PBEsol predicts that GeSi<sub>5</sub> in No. 44 has an enthalpy of formation of 0.0 eV atom⁻¹.
r2SCAN predicts that HfVO4 in I41md (remark: doubtful: it includes the strain energy of another functional's geometry) has an enthalpy of formation of -3.2 eV atom⁻¹.